tavorite LiCoSO₄F, Mn-for-Co substitution (MnCo) (site 1 of 2), site fraction 1/4 by DFT (r2SCAN) => substitution energy -1.9 eV
trigonal P1 Pd6 Sn2 (P31m, trigonal), Al-for-Sn substitution (AlSn), site fraction 1/12 by DFT (r2SCAN) => substitution energy -1.0 eV
MoSi2-type Ti2Pd (I4/mmm), Sb substituting for Pd, 1 in 9 by hybrid DFT (HSE06) => substitution energy 0.6 eV
Sn6Ge3Si5 (Cm), Ga substituting for Sn (site 3 of 6), 1 in 18 by PET-OMAD-S+D3(BJ) (machine-learned potential) => substitution energy -0.2 eV
alpha-NbPd₃, Pb-for-Nb substitution (PbNb), site fraction 1/9 by r²SCAN-L (remark: doubtful: it includes the strain energy of another functional's geometry) => substitution energy 0.7 eV
stannite Cu₂HgGeS₄, Te-for-Ge substitution (TeGe), site fraction 1/4 by DFT (LDA) (remark: doubtful: it includes the strain energy of another functional's geometry) => substitution energy 2.4 eV
orthorhombic Ba1 F5 I1 Sn2 (Pmma, orthorhombic), O-for-F substitution (OF) (site 3 of 3), site fraction 1/20 by DFT-PBEsol => substitution energy 3.0 eV
orthorhombic Al2 B1 In1 P4 (Amm2, orthorhombic), Ge-for-B substitution (GeB), site fraction 1/4 by rMS-RPBEl (remark: doubtful: it includes the strain energy of another functional's geometry) => substitution energy -0.8 eV